DFT results

1. In2AlPAs2 [Cm], +1.6% uniaxial strain along [010]: vdW-DF average electron effective mass 0.08 m_e
2. Li4TiO4 [Cmcm]: PBE+U (remark: doubtful: the k-points may have missed a band edge, or a crossing of bands) average electron effective mass 2.25 m_e
3. rhombohedral Li$_{16}$Nb$_{2}$N$_{8}$O [R$\bar{3}$]: GGA-PBE average electron effective mass 1.03 m_e
4. monoclinic GeSi$_{2}$N$_{4}$ [Pm]: DFT-LDA (remark: doubtful) average electron effective mass 0.58 m_e
5. cubic Cs$_{3}$Sb: RPBE average electron effective mass 0.21 m_e
6. tetragonal SrPbTi$_{2}$O$_{6}$ [P4/mmm], fixed SrPbSn$_{2}$O$_{6}$ cell: GGA-PBE (remark: doubtful) average electron effective mass 0.72 m_e
7. rutile SnO$_{2}$ [P4$_{2}$/mnm]: r2SCAN meta-GGA average electron effective mass 0.21 m_e [experimental value: electron mass = 0.3 m_e (density-of-states)]
8. monoclinic Ta$_{3}$BiN$_{4}$O$_{4}$ [Cm]: LDA+U (remark: doubtful) average electron effective mass 2.09 m_e
9. ScBi2AlO6 [R3], +2% biaxial strain in the (0001) plane: GGA-PBEsol average electron effective mass 0.58 m_e
10. trigonal GaAlBN$_{3}$ [P3m1]: DFT-LDA average electron effective mass 0.40 m_e
11. cubic SrO [Fm$\bar{3}$m], fixed BaO cell: revPBE+D3(BJ) average electron effective mass 0.33 m_e [experimental value: unstrained SrO (phase not stated): electron mass = 0.54 m_e (600 to 700 K, Hall mobility)]
12. monoclinic ordered Sn$_{1.5}$Ge$_{0.5}$SiN$_{4}$ [Pm]: optB88-vdW average electron effective mass 0.23 m_e
13. cubic ordered Mg$_{0.75}$Zn$_{0.25}$Te [P$\bar{4}$3m], +2% (111) biaxial strain, out-of-plane dimension fixed: TPSS average electron effective mass 0.17 m_e
14. cubic ordered ZnTe$_{0.25}$Se$_{0.75}$ [P$\bar{4}$3m]: r2SCAN+D3(BJ) average electron effective mass 0.13 m_e
15. cubic SnTiO$_{3}$ [Pm$\bar{3}$m], fixed PbTiO$_{3}$ cell: WC (remark: doubtful) average electron effective mass 0.64 m_e
16. monoclinic ordered Si$_{0.5}$Ge$_{2.5}$N$_{4}$ [Pm], (001) in-plane biaxial strain of -3%: LAK average electron effective mass 0.32 m_e